Y2Ir5InSi2 in P4/mbm, No. 127 was studied in r²SCAN, where its Y 4d partial density of states at the Fermi level per eV per Y atom equals 0.30, its Ir 5d partial density of states at the Fermi level per eV per Ir atom equals 0.22, its In 5s partial density of states at the Fermi level per eV per In atom equals 0.053, its In 5p partial density of states at the Fermi level per eV per In atom equals 0.11 and its Si 3p partial density of states at the Fermi level per eV per Si atom equals 0.11. Within r2SCAN+rVV10, Rb2AcNpSe4 in P2/m is found to have a mean atomic volume of 34.0 Å³ per atom.